Computed values

HfO2 (space group Pca21), interstitial H next to interstitial H, charge -2, C1 symmetry by HSE06 at r2SCAN's lattice -> shortest H–Hf bond length at the defect (96-site supercell, single k-point) 1.902 Å, mean hydrogen–hafnium neighbour distance (2 neighbours), defect's H lying farther from its nearest Hf, 96-site cell, single-k-point sampling 1.968 Å